Crystal	System	Theory	Remark	Result
P vacancy decorated with H near the Al₂O₃ on In-terminated InP(001) interface	d = 2.0 Å into InP, measured from interface 1 (Al₂O₃ on the upper, cation-terminated (001) face of InP)	DFT-HSE06	one site in one model	total spin magnetic moment (q = -2) 0.00 μ_B; length of the shortest bond formed by the H atom, with In, charge state -2 1.789 Å; IAO charge of the H atom, charge state -2 -0.14 e
pristine InAs(110)	surface As atom (bonded to 3 In, and to Mo of the adsorbate; 0.4 Å below the adsorbate-free surface's top heavy atom) beside the adsorbed product of the step MoO2Cl2 → MoO2Cl* + Cl*, θ = 0.64 nm⁻²	r²SCAN+rVV10	the product may have lower forms	smallest bond length d(As–In) 2.70 Å; distance from As to its farthest bonded In neighbor 2.82 Å; interatomic distance of the As-Mo bond (substrate to adsorbate) 2.45 Å
hexagonal boron nitride	C_N-V_B complex, at the measured lattice, charge -1, spin 1/2, about C1 symmetry, nucleus: B with 3 N at 1.42 to 1.47 Å, 2.4 Å from the atom with the most spin	r²SCAN on HSE06 geometries	a lower, rearranged state exists	e²qQ/h for ¹¹B 3.71 MHz; integrated spin magnetization in the atom's Voronoi volume 0.029 electrons
pristine GaN(101̄0)	O atom (bonded to O, and to N of the surface) of intact adsorbed O2, θ = 1.01 nm⁻²	r²SCAN on r²SCAN+rVV10 geometries	less sure, as electrons probably drifted into a level that the hole pulls down	final-state Bader charge of O, including the core-hole charge -0.13 e; increase in the adsorbate's Bader electron population with the core hole (an overestimate of the charge transfer) 0.57